We ran r2SCAN meta-GGA on Al diffusion along the coincidence interface of Cu(111) with N-terminated wurtzite AlN(000-1) (matched at 13:9 surface cells, rotated by 13.9°, AlN strained by -2.2% and -2.2%) (remark: this method missed its lab check; an idealized interface; the cell's two interfaces act on each other across the thin layer) and found that its migration barrier of the pair of substitutional Al and a vacancy on Cu sites (along [-101]) is 1.33 eV, its migration barrier of the pair of substitutional Al and a vacancy on Cu sites (along [1-21]) is 1.33 eV, its migration barrier of the Al interstitial or interstitialcy (along [-101]) is 0.78 eV and its migration barrier of the Al interstitial or interstitialcy (along [1-21]) is 0.78 eV.